Calculated properties

Formula; Symmetry; Theory; Magnetization M [μ_B/atom]
rhombohedral InSiTe₃; R3̄; r²SCAN; 0.00
Ba2Mg2SnN4; Ibam; r²SCAN; 0.00
tetragonal SrNbO₂N; I4cm; r²SCAN; 0.00
orthorhombic K₂Te₃; Immm; r²SCAN+rVV10; 0.00
KNa2B3O6; C2/c; r²SCAN; 0.00
tetragonal K₂BaSiTe₄; I4̄2m; r²SCAN+rVV10; 0.00
Ca4Ga2N3H; P4mm; r²SCAN+rVV10; 0.00
orthorhombic Ca₂HgP₂; Pmmn; HSE06; 0.00
Co2Ge3Te3; R-3; r²SCAN+rVV10; 0.00
orthorhombic As₂O₅; P2₁2₁2₁; r²SCAN+rVV10; 0.00
orthorhombic WOBr₃; Immm; r²SCAN+D4; 0.00
monoclinic LiSi₂P₅; C2/m; r²SCAN+rVV10; 0.00
monoclinic Rb₂YInCl₆; P2₁/c; HSE06+D3; 0.00
orthorhombic Ba₃Pb₂Br₁₀; Pnma; r²SCAN+rVV10; 0.00
LaAcI2Br4; Pm; r²SCAN+rVV10; 0.00
cubic AuPb₂; Fm3̄m; r²SCAN; 0.00